{"formula": "YAl3N4", "sg": "Cm", "xc": "r2SCAN+rVV10", "E_form [eV atom⁻¹]": -1.49}
{"formula": "Ca3Si2O4(CN2)3", "sg": "P-31m", "xc": "PBE0", "E_form [eV atom⁻¹]": -1.52}
{"formula": "pyrochlore Pb2Ta2O7", "xc": "r2SCANh", "E_form [eV atom⁻¹]": -2.45}
{"formula": "CaAgBiTe3", "sg": "P3m1", "xc": "DFT (r2SCAN)", "E_form [eV atom⁻¹]": -0.72}
{"formula": "Hf2NbHgB4", "sg": "P-6m2", "xc": "DFT (r2SCAN)", "E_form [eV atom⁻¹]": -0.76}
{"formula": "Os3O8", "sg": "Cmmm", "xc": "DFT (r2SCAN)", "E_form [eV atom⁻¹]": -1.02}
{"formula": "ZrCoSn", "sg": "P-62m", "xc": "DFT (r2SCAN)", "E_form [eV atom⁻¹]": -0.44}
{"formula": "Mg2WBe3C4", "sg": "P-3m1", "xc": "hybrid DFT (HSE06)", "E_form [eV atom⁻¹]": 0.04}